formula & space group & case & measured & functional & result \\
\hline
Na$_2$PtH$_6$ & No. 162 & - & - & r²SCAN & density 4.12 g/cm³; decomposition energy (negative if stable) 176 meV per atom; crystal binding energy relative to isolated atoms 2.69 eV per atom \\
VO$_2$F & No. 63 & - & - & r2SCAN+rVV10 & density 3.65 g/cm³; crystal binding energy relative to isolated atoms 5.51 eV per atom \\
TbBe$_2$H$_2$ & No. 164 & - & - & PBE & density 5.68 g/cm³; decomposition energy (negative if stable) 220 meV per atom; density of states at the Fermi level 0.32 per eV per atom \\
Cs$_3$Co$_2$I$_9$ & No. 194 & non-spin-polarized & - & r2SCAN+rVV10 & density 5.15 g/cm³; crystal binding energy relative to isolated atoms 2.68 eV per atom \\
Sr$_2$RuSi & No. 129 & - & - & r²SCAN & density 3.88 g/cm³; decomposition energy (negative if stable) 19 meV per atom; crystal binding energy relative to isolated atoms 4.11 eV per atom; density of states at the Fermi level 0.73 per eV per atom \\
ICl$_3$ & No. 2 & - & density = 3.1107 g/cm³ (288 K) & r2SCAN+rVV10 & density 3.28 g/cm³; decomposition energy (negative if stable) -80 meV per atom; crystal binding energy relative to isolated atoms 1.70 eV per atom \\
double perovskite LiLa$_2$TaO$_6$ & - & - & - & r²SCAN & density 7.21 g/cm³; decomposition energy (negative if stable) 3 meV per atom; crystal binding energy relative to isolated atoms 6.84 eV per atom \\
BaAg4TeSe2 & R-3m & - & - & r2SCAN+rVV10 & density 6.94 g/cm³; decomposition energy (negative if stable) 41 meV per atom; crystal binding energy relative to isolated atoms 3.50 eV per atom \\
Ti$_2$MnRh$_5$B$_2$ & No. 127 & - & - & PBEsol & density 9.20 g/cm³; density of states at the Fermi level 0.50 per eV per atom \\
MgRuIrSi & No. 216 & - & - & r²SCAN & density 10.87 g/cm³; crystal binding energy relative to isolated atoms 5.51 eV per atom; density of states at the Fermi level 0.30 per eV per atom \\
MgBeAl2 & Cmcm & - & - & r²SCAN & density 2.33 g/cm³; crystal binding energy relative to isolated atoms 3.14 eV per atom; density of states at the Fermi level 0.28 per eV per atom \\
Pd$_4$CuHg$_2$Sn & No. 65 & - & - & r²SCAN & density 12.64 g/cm³; decomposition energy (negative if stable) 58 meV per atom; crystal binding energy relative to isolated atoms 3.32 eV per atom; density of states at the Fermi level 0.36 per eV per atom \\
KNa$_3$WO$_5$ & No. 12 & - & - & r2SCAN+rVV10 & density 4.29 g/cm³; decomposition energy (negative if stable) 8 meV per atom; crystal binding energy relative to isolated atoms 4.88 eV per atom \\
AcSI & No. 14 & - & - & r²SCAN & density 6.08 g/cm³; decomposition energy (negative if stable) -38 meV per atom; crystal binding energy relative to isolated atoms 4.85 eV per atom \\
NaFeS$_2$ & No. 166 & - & - & r²SCAN & density 3.24 g/cm³; crystal binding energy relative to isolated atoms 3.74 eV per atom \\
BaNbS3 & P63/mmc & - & - & r2SCAN+rVV10 & density 4.66 g/cm³; decomposition energy (negative if stable) -3 meV per atom; crystal binding energy relative to isolated atoms 5.41 eV per atom; density of states at the Fermi level 0.26 per eV per atom \\
SrMoO$_3$ & No. 11 & - & SrMoO3 (cubic perovskite, Pm-3m): density = 6.127 g/cm³ (theoretical density) & r2SCAN+U+rVV10 & density 6.04 g/cm³; decomposition energy (negative if stable) -51 meV per atom \\
HoPdSb & P63mc & - & - & PBE & density 9.67 g/cm³; density of states at the Fermi level 0.12 per eV per atom \\
LiCoO2 & C2 & - & LiCoO2 (layered rhombohedral, R-3m): density = 5.05 g/cm³ & r²SCAN & density 5.10 g/cm³; decomposition energy (negative if stable) 89 meV per atom; crystal binding energy relative to isolated atoms 4.66 eV per atom \\
Mn$_{10}$Al$_{11}$Si$_9$ & No. 75 & - & - & r²SCAN & density 5.06 g/cm³; decomposition energy (negative if stable) 24 meV per atom; crystal binding energy relative to isolated atoms 4.08 eV per atom; density of states at the Fermi level 0.15 per eV per atom \\
CaFe2P2 & I4/mmm & no spin & - & r²SCAN & density 4.94 g/cm³; crystal binding energy relative to isolated atoms 4.37 eV per atom; density of states at the Fermi level 0.338 per eV per atom \\
Ca2O & R-3m & - & - & r²SCAN & density 2.49 g/cm³; crystal binding energy relative to isolated atoms 4.30 eV per atom; density of states at the Fermi level 0.159 per eV per atom \\
UTa$_5$Si$_3$ & No. 21 & - & - & PBE & density 13.39 g/cm³; decomposition energy (negative if stable) 56 meV per atom; crystal binding energy relative to isolated atoms 7.23 eV per atom; density of states at the Fermi level 0.86 per eV per atom \\
Ba$_3$SrB$_8$O$_{16}$ & No. 3 & - & - & r²SCAN & density 3.66 g/cm³; decomposition energy (negative if stable) 14 meV per atom; crystal binding energy relative to isolated atoms 6.56 eV per atom \\